compound; space group; system; method; remark; formation energy E_f [eV]
SrPtGe; P213; neutral Sr vacancy, Sr-rich; r2SCAN; -; 3.36
Ag3NSeO3; R3c; neutral N vacancy, N-rich; r2SCAN; -; -0.97
trigonal ordered Ge0.75Si0.25O2; P3221; neutral silicon vacancy, Si-rich growth conditions; r2SCAN; -; 13.71
tetragonal perovskite SrCrO3; -; neutral oxygen vacancy, O-rich growth conditions, 1c site at fractional coordinates (0.5, 0.5, 0); r2SCAN+U; Another defect let the crystal relax to a form that is 9 meV per atom lower, so the crystal may be unstable, though in a metal so small a gain may come from the sampling of k-points; 1.41
kawazulite (Bi2Te2Se); -; neutral bismuth vacancy, Bi-rich growth conditions; r2SCAN+rVV10; ends as Te on Bi's site beside a vacancy of Te; 2.37
Y2(CN2)3; C2/m; neutral C vacancy, site 4i at 0.33 0 0.91, C-rich; r2SCAN; -; 3.34
tetragonal GdOBr; P4/nmm; neutral oxygen vacancy, O-rich growth conditions; r2SCAN+rVV10; -; 6.78
Ba2Ta15O32; R-3; neutral Ba vacancy, Ba-rich; r2SCAN; -; 3.56
hexagonal Li2O2; P63/mmc; neutral oxygen vacancy, O-rich growth conditions; r2SCAN; -; 0.83
Ta2N; P-31m; neutral Ta vacancy, Ta-rich; r2SCAN; -; 2.59
hexagonal LaNiP; P63/mmc; neutral nickel vacancy, Ni-rich growth conditions; r2SCAN; -; 0.68
luberoite (Pt5Se4); -; neutral selenium vacancy, lattice site 4e, (x, y, z) = (0.49, 0.54, 0.36), at the Se-rich chemical potential; r2SCAN; -; 2.49
BiNi2BP2O10; P21/m; neutral Ni vacancy, Ni-rich; r2SCAN+U; -; 5.62
3R-TaSe2; R3m; neutral tantalum vacancy, Ta-rich growth conditions; r2SCAN+rVV10; -; 4.92
monoclinic Ba2Bi2O5; P21/c; neutral bismuth vacancy, Bi-rich growth conditions; r2SCAN; -; 4.63
Y3Sc2Al3O12 garnet; -; neutral oxygen vacancy, O-rich growth conditions; r2SCAN; -; 6.83